Computed values

| Crystal | Symmetry | Case | Functional | Remark | Result |
|---|---|---|---|---|---|
| MgHfZn2 | P4/mmm | - | hybrid DFT (HSE06) | - | density of states within about 0.4 eV of the Fermi level 0.278 states/eV per atom |
| Sn<sub>4</sub>Ag<sub>3</sub>MgBa<sub>2</sub> | P-4m2 | - | r²SCAN+SOC | - | density of states within about 0.4 eV of the Fermi level 0.404 states/eV per atom |
| GaZn<sub>3</sub>Ba<sub>3</sub> | P-1 | K substituting for Ba (7-fold site), sublattice concentration 1/12 | DFT (r2SCAN) | - | density of states within about 0.4 eV of the Fermi level 0.751 states/eV per atom |
| CuYbAs<sub>2</sub> | P4/nmm | Sn substituting for As (8-fold site), sublattice concentration 1/16 | DFT-PBEsol | - | density of states within about 0.4 eV of the Fermi level 2.200 states/eV per atom |
| InAu<sub>2</sub>AgSb<sub>2</sub> | P-4m2 | Li substituting for Ag, sublattice concentration 1/4 | r²SCAN+SOC | - | density of states within about 0.4 eV of the Fermi level 0.316 states/eV per atom |
| D019 Ir<sub>3</sub>W | - | Ti substituting for Ir, sublattice concentration 1/18 | DFT-PBEsol | - | density of states within about 0.4 eV of the Fermi level 0.634 states/eV per atom |
| A15 V3Pd | Pm-3n | Hf substituting for Pd, 1 in 8 | hybrid DFT (HSE06) | - | density of states within about 0.4 eV of the Fermi level 0.729 states/eV per atom |
| Pt<sub>9</sub>Rh<sub>2</sub>Fe | P4/mmm | Ru substituting for Fe, sublattice concentration 1/4 | DFT (r2SCAN) | - | density of states within about 0.4 eV of the Fermi level 1.184 states/eV per atom; spin polarisation near the Fermi level -4.67 %; largest spin moment on one atom 3.585 μB |
| Zr<sub>3</sub>Hf<sub>3</sub>Sc<sub>2</sub>N<sub>8</sub> | Fmmm | - | DFT (r2SCAN) | - | density of states within about 0.4 eV of the Fermi level 0.285 states/eV per atom; energy of mixing from ScZr3N4 and ScHf3N4 in the Pm-3m structure -1.310 meV/atom |
| CaScSe2 | P4/nmm | neutral Sc-on-Se antisite (next to 1 Ca and 5 Sc), 32-atom cell | rMS-RPBEl | - | density of states within about 0.4 eV of the Fermi level 0.443 states/eV per atom |
| Ni2Pt2AlSi7 | Fmm2 | - | DFT (r2SCAN) | - | density of states within about 0.4 eV of the Fermi level 0.174 states/eV per atom |
| Zr4AlC2Sb | P-6m2 | neutral Zr-on-Sb antisite, 32-atom cell | optB88-vdW | - | density of states within about 0.4 eV of the Fermi level 0.506 states/eV per atom |
| Ru2O5 | C2/c | C substituting for O (site 3 of 3), 1 in 20 | DFT (r2SCAN) | - | density of states within about 0.4 eV of the Fermi level 0.572 states/eV per atom |
| ZrNi3Ge2 | P63/mmc | neutral Zr vacancy, 36-atom cell | DFT-PBEsol | - | density of states within about 0.4 eV of the Fermi level 0.620 states/eV per atom |
| Cs2TcF6 | P-3m1 | neutral F interstitial, 27-atom cell | DFT-PBEsol | - | density of states within about 0.4 eV of the Fermi level 0.797 states/eV per atom |
| InScTe<sub>2</sub> | R3m | neutral missing Te atom (site 1 of 2), 28-site supercell | HSE12s | doubtful: the average over energy may be far from the value at the Fermi level itself, and can even change the other way | density of states within about 0.4 eV of the Fermi level 0.117 states/eV per atom |
| Ga<sub>2</sub>Sc<sub>6</sub>O | Fm-3m | neutral N interstitial, 36-site supercell | DFT (r2SCAN) | - | density of states within about 0.4 eV of the Fermi level 0.867 states/eV per atom |
| WMo5C3 | Cm | neutral Mo vacancy (site 4 of 5), 36-atom cell | hybrid DFT (HSE06) | - | density of states within about 0.4 eV of the Fermi level 0.387 states/eV per atom |
| Ni<sub>7</sub>PtGe<sub>5</sub>Si<sub>3</sub> | Pm | Mn substituting for Ni (site 2 of 7), sublattice concentration 1/14 | vdW-DF2 | - | density of states within about 0.4 eV of the Fermi level 0.354 states/eV per atom; spin polarisation near the Fermi level -10.36 %; net spin moment of the cell 1.641 μB; largest spin moment on one atom 1.906 μB |
| FeMnSi<sub>2</sub> | Fm-3m | Re substituting for Mn, sublattice concentration 1/8 | optB86b-vdW | - | density of states within about 0.4 eV of the Fermi level 0.722 states/eV per atom |
| Y<sub>6</sub>As<sub>2</sub>PS<sub>3</sub> | P-1 | - | DFT (r2SCAN) | - | density of states within about 0.4 eV of the Fermi level 0.309 states/eV per atom |
| Pt<sub>4</sub>Zr<sub>3</sub>Si<sub>4</sub> | Immm | neutral B interstitial, 33-site supercell | DFT (r2SCAN) | - | density of states within about 0.4 eV of the Fermi level 0.327 states/eV per atom |
| Ca2MgZn4Ge3 | P-4m2 | neutral Ca vacancy, 30-atom cell | hybrid DFT (HSE06) | - | density of states within about 0.4 eV of the Fermi level 0.213 states/eV per atom |
| La4PoTe3 | Pm-3m | - | WC | - | density of states within about 0.4 eV of the Fermi level 0.741 states/eV per atom |